Task: estimate the r2SCAN+SOC result for the (110) surface plane of GeHgSb2 (I-42d) (slab thickness = 11.2 Å).
Answer: ionization potential (IP) 4.59 eV

Q: What does HISS+SOC give for a (001)-oriented slab of FNSr2 (roughly 13 Å in thickness, outermost F sites occupied by Br)?
A: The ionization potential (IP) is 4.57 eV.